Formula; Space group; Case; Method; Remark; Distance from Si to Al (the 2 nearest Al) [Å]; Distance from Si to Al (the 3rd nearest Al) [Å]; Distance from Si to Al (the 4th nearest Al) [Å]
wurtzite AlN; P63mc; Si on N's site, charge +1, 2 unpaired electrons; DFT-PBEsol; from a small supercell, whose images affect the defect strongly; 2.30; 2.30; 2.30